crystal & symmetry & case & theory & remark & result \\
\hline
La4PtCu3 & Pmm2 & - & MACE-MPA-0 (machine-learned potential) & - & Debye temperature derived from elastic moduli 137.4 K \\
Ga4In2N5As & P3 & neutral Ga vacancy (4-fold site), 36-site supercell & r²SCAN+D3(BJ) & - & total spin moment per cell 3 μB; maximum site-projected spin moment 0.601 μB \\
Pd3ScCa2As4 & P-4m2 & neutral As vacancy (site 2 of 3), 40-atom supercell, referenced to the pure elements & HSE06 & doubtful: it includes the strain energy of another functional's geometry & ΔEf 0.51 eV \\
Ga4Ir5Ru & P4/mmm & - & HSE06 & - & average DOS within approximately ±0.2 eV of the Fermi level 0.344 states/eV per atom \\
Sn3ZrSe8 & P-1 & Sn-site Bi (site 1 of 2), 1-in-6 replacement & rVV10 & - & average DOS within approximately ±0.4 eV of the Fermi level 0.436 states/eV per atom \\
RbGeVCl6 & P312 & - & HLE16 & - & maximum site-projected spin moment 2.502 μB \\
Hf2TaS4Te2 & Cm & - & PET-OMat-S (machine-learned potential) & doubtful: it includes the strain energy of another functional's geometry & ΔEf -1.02 eV/atom \\
(100) Zr2Hf2CN surface & Cmmm & 7.5 Å slab & r²SCAN & - & surface energy 2.20 J/m2 \\